1. SrAu2In [R-3m]: HSEsol DOS near EF (about ±0.4 eV) 0.383 states/eV per atom
2. zinc chromium oxide Zn₂Cr₃O₈ [C2/m]: r²SCAN DOS near EF (about ±0.4 eV) 0.308 states/eV per atom, spin polarization near the Fermi level 100 %, largest atomic spin magnetic moment 1.964 μ_B
3. mercury zinc telluride Hg₂ZnTe₃ [I4̄m2], (100) surface plane, slab thickness = 11.2 Å: PBEsol+D3 ionization potential 4.9 eV
4. intermetallic Ta₂W₃Mo₄ [P3̄m1]: EAM (force field) arithmetic mean of the Voigt and Reuss shear moduli 117.5 GPa, Hill-averaged Young's modulus 306.3 GPa, C11 417.6 GPa, C12 180.9 GPa, C13 178.3 GPa, C33 420.1 GPa